First-principles data

intermetallic MoCo (P4/mmm) was studied in r²SCAN, where its shear modulus μ equals 119 GPa and its tensile modulus equals 304 GPa.